[SCAN] matlockite (PbFCl) in No. 129: average electron effective mass = 0.44 m_e
[GGA-PBEsol] CaMg2Bi2 in P-3m1, +3% uniaxial strain along [0001]: average electron effective mass = 0.04 m_e
[GGA-PBE] AlNbO4 in No. 4: average electron effective mass = 3.11 m_e
[PBE+D3(BJ)] WMo3Se3S3Te2 in Pm, +1.5% biaxial strain in the (001) plane: average electron effective mass = 0.64 m_e
[PW91] Pb3Hf2TiO9 in No. 6 (remark: doubtful): average electron effective mass = 1.37 m_e
[LDA] ordered Cd0.5Zn0.5S in No. 8, +1% uniaxial deformation along [001]: average electron effective mass = 0.15 m_e
[LDA] GaAl2As3 in No. 156: average electron effective mass = 0.12 m_e
[LAK] BaMgTe2O7 in No. 40, -3% uniaxial deformation along [100]: average electron effective mass = 0.97 m_e
[rSCAN] Bi2Se2Te, two-dimensional crystal: average electron effective mass = 0.11 m_e
[LDA] Al2SeS in R3m, at 1.5 GPa: average electron effective mass = 0.41 m_e
[r²SCAN] Hg3Cd3SeTe5 in No. 156 (remark: doubtful: the gap is so narrow that the bands may be inverted): average electron effective mass = 0.03 m_e
[vdW-DF2] Zn2TiSnO6 in No. 146, +0.5% uniaxial deformation along [0001]: average electron effective mass = 1.28 m_e